DFT results

* Ge2La3Pt4 in C2/m, neutral vacant La site (Va_La) (site 2 of 2), 27-atom supercell: HSE06 density of states within about 0.4 eV of the Fermi level 0.529 states/eV per atom
* (110) AgCoZr4 surface in P4/mmm, 9.0 Å thick: HSE12s calculated band gap 0.0 eV